Calculated properties

Formula  System  Method  Remark  Result
regular Si-O bond near the interface of SiO2 on the polar faces of 4H-SiC  1.7 Å into the amorphous SiO2 from interface 1, the Si face, (0001), of 4H-SiC against SiO2, total charge 0, reaction: Si-O + H2 → Si-H + H-O  HISS + transition-state theory with a kT/h prefactor  one path at one site in one model; not checked against measurements  log10 of the zero-point-corrected forward rate per second (at 125 °C) -28.3; log10 of the zero-point-corrected forward rate per second (at 400 °C) -11.2; log10 of the zero-point-corrected reverse rate per second (at 125 °C) -2.6; log10 of the zero-point-corrected reverse rate per second (at 400 °C) 4.0
a Si dangling bond (backed by three O) near the interface of SiO2 on Si(001) (model 3)  3.6 Å into the amorphous SiO2 from interface 2, total charge 0, reaction: Si• + HCl → Si-Cl + H  RPBE + transition-state theory with a kT/h prefactor  one path at one site in one model; the released atom ends up bonded, not free; not checked against measurements  log10 of the zero-point-corrected forward rate per second (at 125 °C) 6.6; log10 of the zero-point-corrected forward rate per second (at 400 °C) 9.4
a Si dangling bond (backed by two Ge and one Si) near the interface of HfO2/SiO2 on Si0.75Ge0.25(001) strained to Si  0.6 Å into the Si0.75Ge0.25 from interface 4, the lower (001) face of Si0.75Ge0.25 against SiO2, total charge 0, reaction: Si-H + HF → Si-F + H2  HSE06 + transition-state theory with a kT/h prefactor  one path at one site in one model; not checked against measurements  log10 of the zero-point-corrected forward rate per second (at 125 °C) -7.5; log10 of the zero-point-corrected forward rate per second (at 400 °C) 1.0
near-interface Ge dangling bond with three Ge back-bonds at Al2O3/Ge(001)  0.6 Å into the Ge from interface 2, the lower (001) face of Ge against Al2O3, total charge 0, reaction: Ge• + H2 → Ge-H + H  r²SCAN+rVV10 + transition-state theory with a kT/h prefactor  one path at one site in one model; the released atom ends up bonded, not free; an end point may not be fully relaxed; not checked against measurements  log10 of the zero-point-corrected forward rate per second (at 125 °C) -2.5; log10 of the zero-point-corrected forward rate per second (at 400 °C) 4.0